Calculated properties

Q: What does r2SCAN+rVV10 give for amorphous Si81P19 oxide (remark: a learned potential made the glass)?
A: The amorphous limit of thermal conductivity (Cahill–Pohl) at 300 K is 1.0 W/(m K), the Cahill-Pohl lower limit to the thermal conductivity at high T is 1.1 W/(m K), the longitudinal sound speed c_L is 5.59 km/s and the transverse sound velocity is 3.34 km/s.

Task: estimate the r2SCAN+rVV10 result for amorphous Ge36Se36Te28 (remark: a learned potential made the glass; its conductivities tend to be high).
Answer: amorphous limit of thermal conductivity (Cahill–Pohl) at 300 K 0.28 W/(m K), Cahill-Pohl lower limit to the thermal conductivity at high T 0.29 W/(m K), longitudinal sound speed c_L 2.42 km/s and transverse sound velocity 1.35 km/s

Task: estimate the r2SCAN+rVV10 result for SiAlMgOx glass (Si:Al:Mg = 46:31:23) (remark: a learned potential made the glass).
Answer: amorphous limit of thermal conductivity (Cahill–Pohl) at 300 K 1.2 W/(m K), Cahill-Pohl lower limit to the thermal conductivity at high T 1.5 W/(m K), longitudinal sound speed c_L 6.65 km/s and transverse sound velocity 3.73 km/s

Q: What does r2SCAN+rVV10 give for Ge–Se glass (41 at.% Ge and 59 at.% Se) (remark: a learned potential made the glass; its conductivities tend to be high)?
A: The amorphous limit of thermal conductivity (Cahill–Pohl) at 300 K is 0.31 W/(m K), the Cahill-Pohl lower limit to the thermal conductivity at high T is 0.31 W/(m K), the longitudinal sound speed c_L is 2.47 km/s and the transverse sound velocity is 1.36 km/s.

Q: What does r2SCAN+rVV10 give for ZnSiWInOx glass (Zn:Si:W:In = 44:30:20:6) (remark: a learned potential made the glass)?
A: The amorphous limit of thermal conductivity (Cahill–Pohl) at 300 K is 0.77 W/(m K), the Cahill-Pohl lower limit to the thermal conductivity at high T is 0.83 W/(m K), the longitudinal sound speed c_L is 4.04 km/s and the transverse sound velocity is 2.19 km/s.

Task: estimate the r2SCAN+rVV10 result for InWZnOx glass (In:W:Zn = 74:18:8) (remark: a learned potential made the glass).
Answer: amorphous limit of thermal conductivity (Cahill–Pohl) at 300 K 0.81 W/(m K), Cahill-Pohl lower limit to the thermal conductivity at high T 0.88 W/(m K), longitudinal sound speed c_L 4.41 km/s and transverse sound velocity 2.25 km/s

Task: estimate the r2SCAN+rVV10 result for amorphous Nb33Al29Ti20Ge18 oxide (remark: a learned potential made the glass).
Answer: amorphous limit of thermal conductivity (Cahill–Pohl) at 300 K 1.1 W/(m K), Cahill-Pohl lower limit to the thermal conductivity at high T 1.2 W/(m K), longitudinal sound speed c_L 5.60 km/s and transverse sound velocity 3.08 km/s

Q: What does r2SCAN+rVV10 give for amorphous Al60Hf40 oxide (remark: a learned potential made the glass)?
A: The amorphous limit of thermal conductivity (Cahill–Pohl) at 300 K is 1.1 W/(m K), the Cahill-Pohl lower limit to the thermal conductivity at high T is 1.4 W/(m K), the longitudinal sound speed c_L is 5.95 km/s and the transverse sound velocity is 3.15 km/s.

Q: What does r2SCAN+rVV10 give for amorphous Ti60Zr28Mg12 oxide (remark: a learned potential made the glass)?
A: The amorphous limit of thermal conductivity (Cahill–Pohl) at 300 K is 1.2 W/(m K), the Cahill-Pohl lower limit to the thermal conductivity at high T is 1.4 W/(m K), the longitudinal sound speed c_L is 6.44 km/s and the transverse sound velocity is 3.38 km/s.

Q: What does r2SCAN+rVV10 give for Ge–As–Te glass (25 at.% Ge, 15 at.% As and 60 at.% Te) (remark: a learned potential made the glass; its conductivities tend to be high)?
A: The amorphous limit of thermal conductivity (Cahill–Pohl) at 300 K is 0.25 W/(m K), the Cahill-Pohl lower limit to the thermal conductivity at high T is 0.26 W/(m K), the longitudinal sound speed c_L is 2.28 km/s and the transverse sound velocity is 1.23 km/s.

Task: estimate the r2SCAN+rVV10 result for SnWZnOx glass (Sn:W:Zn = 69:16:15) (remark: a learned potential made the glass).
Answer: amorphous limit of thermal conductivity (Cahill–Pohl) at 300 K 0.87 W/(m K), Cahill-Pohl lower limit to the thermal conductivity at high T 0.96 W/(m K), longitudinal sound speed c_L 4.65 km/s and transverse sound velocity 2.49 km/s

Q: What does r2SCAN+rVV10 give for hafnium zirconium lanthanum oxide glass (Zr/(Hf+Zr+La) = 0.1, La/(Hf+Zr+La) = 0.08) (remark: a learned potential made the glass)?
A: The amorphous limit of thermal conductivity (Cahill–Pohl) at 300 K is 0.91 W/(m K), the Cahill-Pohl lower limit to the thermal conductivity at high T is 1.0 W/(m K), the longitudinal sound speed c_L is 4.82 km/s and the transverse sound velocity is 2.48 km/s.